Calculated properties

At the DFT-HSE06 level, Nd<sub>2</sub>Pt<sub>2</sub>O<sub>7</sub> in Fd-3m (remark: 4f levels left out) shows a calculated smallest direct gap of 3.14 eV, a calculated E<sub>g</sub>^SOC of 2.60 eV and a calculated smallest same-k valence-to-conduction gap with SOC of 2.86 eV.

According to DFT-HSE06, Ag6ZnF8 in R-3 has a calculated smallest direct gap of 2.23 eV and a calculated E<sub>g</sub>^SOC of 2.13 eV.

At the DFT-HSE06 level, Pd<sub>2</sub>AuF<sub>11</sub> in Ibam shows a calculated smallest direct gap of 2.48 eV, a calculated E<sub>g</sub>^SOC of 2.52 eV and a calculated smallest same-k valence-to-conduction gap with SOC of 2.52 eV.

According to DFT-r2SCAN, SrNpF6 in Fm-3m has a calculated smallest direct gap of 2.08 eV and a calculated E<sub>g</sub>^SOC of 1.97 eV.

At the r2SCAN+rVV10 level, Ca(O<sub>2</sub>)Cl<sub>2</sub> in C2/m shows a calculated smallest direct gap of 3.19 eV.

According to DFT-HSE06, Ca<sub>3</sub>BiAs in Pmmn has a calculated smallest direct gap of 1.17 eV, a calculated E<sub>g</sub>^SOC of 0.90 eV and a calculated smallest same-k valence-to-conduction gap with SOC of 0.90 eV.

According to DFT-HSE06, zirconium molybdate (ZrMo<sub>2</sub>O<sub>8</sub>) in P-3m1 has a calculated smallest direct gap of 4.69 eV and a calculated E<sub>g</sub>^SOC of 4.59 eV.

According to DFT-HSE06, TlPdCl<sub>6</sub> in C2/m has a calculated smallest direct gap of 1.19 eV.